Calculated properties

We ran HSE06 hybrid DFT on Sc<sub>5</sub>Sb<sub>3</sub>S (space group P6<sub>3</sub>/mcm) and found that its D(E) averaged from about 0.4 eV below to about 0.4 eV above E<sub>F</sub> is 0.524 states/eV per atom, its G<sub>Hill</sub> is 56.59 GPa, its VRH Young's modulus is 139.8 GPa, its elastic constant C<sub>11</sub> is 187.1 GPa, its elastic constant C<sub>12</sub> is 63.38 GPa and its elastic constant C<sub>13</sub> is 39.98 GPa. We ran HSE12 on a neutral vacancy on the Nb sublattice in NbMo<sub>6</sub> intermetallic (space group R-3) (35-atom supercell) and found that its D(E) averaged from about 0.4 eV below to about 0.4 eV above E<sub>F</sub> is 0.424 states/eV per atom. When Ag replacing Sc in discandium carbide (Sc<sub>2</sub>C) (space group P-3m1) (with 12.5% silver) is calculated with DFT-LDA, the D(E) averaged from about 0.4 eV below to about 0.4 eV above E<sub>F</sub> is 0.615 states/eV per atom. We ran GFN1-xTB (tight binding) on P replacing C (next to 3 Si and 1 W) in WSi<sub>5</sub>C<sub>6</sub> (space group P2) (substitution level 1/12) and found that its D(E) averaged from about 0.4 eV below to about 0.4 eV above E<sub>F</sub> is 0.397 states/eV per atom. We ran HSE06 hybrid DFT on MoW3Cr9 (space group R3m) and found that its D(E) averaged from about 0.4 eV below to about 0.4 eV above E<sub>F</sub> is 0.687 states/eV per atom and its formation energy referenced to the R-3m phases of W<sub>4</sub>Cr<sub>9</sub> and Mo<sub>4</sub>Cr<sub>9</sub> is -1.564 meV atom⁻¹. We ran HSE06 hybrid DFT on Nb<sub>3</sub>WMn<sub>8</sub> intermetallic (space group P3m1) (remark: doubtful: the cell isn't fully relaxed) and found that its D(E) averaged from about 0.4 eV below to about 0.4 eV above E<sub>F</sub> is 0.855 states/eV per atom. We ran LDA (VWN) on B2 WMo and found that its D(E) averaged from about 0.4 eV below to about 0.4 eV above E<sub>F</sub> is 0.559 states/eV per atom. When Zn<sub>7</sub>Al intermetallic (space group Fm-3m) is calculated with HISS, the D(E) averaged from about 0.4 eV below to about 0.4 eV above E<sub>F</sub> is 0.263 states/eV per atom. When N replacing C in Ge<sub>5</sub>Si<sub>2</sub>C (space group Cmm2) (substitution level 1/4) is calculated with r2SCAN meta-GGA, the D(E) averaged from about 0.4 eV below to about 0.4 eV above E<sub>F</sub> is 0.120 states/eV per atom. We ran GGA-PBEsol on a neutral vacancy on the Ga sublattice (site 1 of 3) in Y<sub>2</sub>RuPt<sub>3</sub>Ga<sub>4</sub> intermetallic (space group P-4m2) (30-atom supercell) and found that its D(E) averaged from about 0.4 eV below to about 0.4 eV above E<sub>F</sub> is 0.514 states/eV per atom. When N replacing B in manganese aluminum boride MAB phase (substitution level 1/10) is calculated with HSE06 hybrid DFT (remark: doubtful: it relaxed to a cell whose proportions differ from the given one's by over 8%), the D(E) averaged from about 0.4 eV below to about 0.4 eV above E<sub>F</sub> is 0.226 states/eV per atom, the spin polarization ratio near the Fermi energy is -2.72 %, the total magnetic moment per cell is 35.59 μ_B and the maximum local spin moment is 3.749 μ_B. We ran rev-vdW-DF2 on Sb replacing Nb in Ta<sub>6</sub>Nb<sub>2</sub>CN<sub>3</sub> (space group P2/m) (substitution level 1/4) and found that its D(E) averaged from about 0.4 eV below to about 0.4 eV above E<sub>F</sub> is 0.463 states/eV per atom.